First-principles data

compound & space group & system & functional & remark & energy of substitution [eV] \\
\hline
ordered CaAuP$_{0.5}$Sb$_{0.5}$ & No. 156 & point defect Bi$_{Sb}$, 1 out of 9 & HSE & - & 0.74 \\
CdAs2 & I4122 & Sb substituting for As, 1 in 16 & HSE & doubtful: it includes the strain energy of another functional's geometry & 0.23 \\
Al$_{4}$CuNiRu$_{2}$ & No. 8 & point defect Pt$_{Ni}$, 1 out of 4 & r²SCAN & - & -0.85 \\
In$_{2}$Cs$_{2}$As$_{2}$O & No. 12 & point defect Te$_{As}$, 1 out of 8 & PET-MAD-S 1.6 (machine-learned potential) & - & -0.31 \\